Calculated properties

We ran r2SCAN+D3(BJ) on Sr5BaO6 (P-62m) and found that its direction-averaged optical dielectric constant is 3.746, its n∞ (orientational average) is 1.935 and its optical birefringence (extraordinary minus ordinary) is 0.035. We ran DFT (PBEsol) on B4As3N (P-43m) and found that its BN–BAs mixing energy (F-43m endmembers as reference) is 445.5 meV/atom. We ran bond-order (force field) on wurtzite cadmium telluride (+1% uniaxial deformation along [0001], cell otherwise fixed) and found that its ΔE vs. the undeformed cell is 0.661 meV/atom and its uniaxial tensile stress (negative in compression) is 0.623 GPa. When Ir2MnGa (P4/mmm) is calculated with r2SCAN+SOC, the magnetic moment per atom is 1.08 Bohr magnetons per atom. We ran PET-OMat-S (machine-learned potential) on In2NiPd (P4/mmm) and found that its G_Hill is 33.46 GPa, its VRH-averaged elastic modulus E is 91.07 GPa, its elastic tensor component C11 is 134.9 GPa, its elastic tensor component C12 is 92.03 GPa, its elastic tensor component C13 is 99.22 GPa and its elastic tensor component C33 is 131.5 GPa. We ran HSE06 hybrid DFT on SrBaGe (F-43m) and found that its calculated Eg (direct) is 0.571 eV. When In5P4Sb (Cm) is calculated with evGW0@r2SCAN, the calculated band gap is 0.83 eV. When tetragonal yttrium dicarbide (I4/mmm) (-2% [110] uniaxial strain) is calculated with r2SCAN meta-GGA, the DOS near EF (about ±0.2 eV) is 0.245 states/eV per atom, the mean Fermi speed is 9.502 10⁵ m/s, the ΔE vs. the undeformed cell is 3.883 meV/atom and the uniaxial tensile stress (negative in compression) is -4.620 GPa.